monoclinic HfO2 in P21/c, Nb on Hf's site next to Si on Hf's site, charge -2, spin 1/2, about C1 symmetry, nucleus: Nb with 7 O at 2.09 to 2.30 Å, part of the defect and with the most spin by DD-PBE0 on HSE06 geometries (remark: may be spin-contaminated) → Voronoi atomic spin population ρ 1.494 electrons
Si, nearest-neighbor Se_Si–O_i pair, charge +1, spin 1/2, about Cs symmetry, nucleus: Si with 4 Si at 2.35 to 2.37 Å, 5.82 Å from the atom with the most spin, mean of 2 alike by DD-PBE0 on HSE06 geometries (remark: probably depends on the cell's size) → Voronoi atomic spin population ρ 0.007 electrons
4H-SiC in P63mc, B on Si's site next to C on Si's site, 4H polytype, charge 0, spin 1/2, on the quasi-cubic site of Si and the quasi-cubic site of Si, about C1 symmetry, nucleus: Si with 4 C at 1.86 to 1.92 Å, 1.92 Å from the atom with the most spin by PBEsol on HSE06 geometries → Voronoi atomic spin population ρ 0.015 electrons
ordered Hf0.5Zr0.5O2 in #7, nearest-neighbor Al_Hf–W_Hf pair, polar orthorhombic phase, Hf and Zr in alternate (001) planes, charge 0, spin 1/2, about C1 symmetry, nucleus: Hf with 7 O at 2.03 to 2.26 Å, 3.79 Å from the atom with the most spin by PBEsol on HSE06 geometries → Voronoi atomic spin population ρ 0.004 electrons
beta-Si3N4 in P63/m, Hf on Si's site next to Si on N's site, charge 0, spin 1/2, on the N site with 3 Si at a mean 1.74 Å, about C1 symmetry, nucleus: Si with 4 N at 1.71 to 1.73 Å, 5.14 Å from the atom with the most spin by PBEsol on HSE06 geometries → Voronoi atomic spin population ρ 0.004 electrons
A-La2O3, Ge_La, charge -2, spin 1/2, about C1 symmetry, nucleus: La with 7 O at 2.33 to 3.15 Å, 3.71 Å from the atom with the most spin by DD-PBE0 on HSE06 geometries (remark: this charge is never the stable one) → Voronoi atomic spin population ρ 0.037 electrons
sapphire (Al2O3), nearest-neighbor C_O–Ge_Al pair, charge +1, spin 1, about C1 symmetry, nucleus: Al with 5 O at 1.79 to 1.99 Å and 1 C at 2.19 Å, 2.19 Å from the atom with the most spin by PBEsol on HSE06 geometries → Voronoi atomic spin population ρ 0.063 electrons
hafnon (HfSiO4), Sn_Hf, charge -1, spin 1/2, about D2d symmetry, nucleus: Si with 4 O at 1.61 to 1.63 Å, 3.02 Å from the atom with the most spin, mean of 2 alike by PBEsol on HSE06 geometries (remark: this charge is never the stable one) → Voronoi atomic spin population ρ 0.004 electrons
cubic Y2O3 in Ia-3, F on O's site next to Zr on Y's site, charge -1, spin 1/2, on the Y site with 6 O at a mean 2.28 Å, about C1 symmetry, nucleus: F with 3 Y at 2.27 to 2.38 Å, part of the defect, 2.31 Å from the atom with the most spin by PBEsol on HSE06 geometries → Voronoi atomic spin population ρ 0.005 electrons
sinoite (Si2N2O), Ni_Si, charge -2, spin 1, about C1 symmetry, nucleus: Si with 1 O at 1.64 Å and 3 N at 1.65 to 1.76 Å, 3.16 Å from the atom with the most spin by r²SCAN on HSE06 geometries → Voronoi atomic spin population ρ 0.005 electrons
zinc-blende SiGe in F-43m, P on Ge's site next to interstitial O, an ordered alloy, charge 0, spin 1/2, about Cs symmetry, nucleus: Si with 1 P at 2.31 Å and 3 Ge at 2.39 to 2.41 Å, 2.31 Å from the atom with the most spin by HSE (remark: this charge is never the stable one; probably depends on the cell's size; sensitive to the k-mesh) → Voronoi atomic spin population ρ 0.051 electrons, s-orbital spin population in the atom's PAW sphere 0.003 electrons, net p-electron spin within the atom's projector augmented-wave sphere 0.009 electrons, d-orbital spin population in the atom's PAW sphere 0.003 electrons
rutile TiO2, Rh_Ti, charge +2, spin 3/2, about C2 symmetry, nucleus: Ti with 6 O at 1.80 to 2.19 Å, 3.07 Å from the atom with the most spin, mean of 2 alike by DD-PBE0 on HSE06 geometries (remark: the ground state is unsure) → Voronoi atomic spin population ρ -0.004 electrons
C in #227, nearest-neighbor B_C–S_C pair, charge 0, spin 1/2, about Cs symmetry, nucleus: C with 3 C at 1.51 to 1.54 Å and 1 S at 1.76 Å, 1.76 Å from the atom with the most spin by r²SCAN on HSE06 geometries → Voronoi atomic spin population ρ 0.064 electrons
GaN, Rh_Ga, charge +1, spin 1/2, about C1 symmetry, nucleus: Rh with 4 N at 1.95 to 2.00 Å, part of the defect and with the most spin by r²SCAN on HSE06 geometries → Voronoi atomic spin population ρ 0.552 electrons
GaP, Zr_Ga, charge -1, spin 1, about Td symmetry, nucleus: Ga with 4 P at 2.36 Å, 6.69 Å from the atom with the most spin, mean of 12 alike by r²SCAN on HSE06 geometries → Voronoi atomic spin population ρ 0.001 electrons
MgO, Mn_Mg, charge +2, spin 3/2, about Oh symmetry, nucleus: Mn with 6 O at 1.93 Å, part of the defect and with the most spin by r²SCAN on HSE06 geometries → Voronoi atomic spin population ρ 2.863 electrons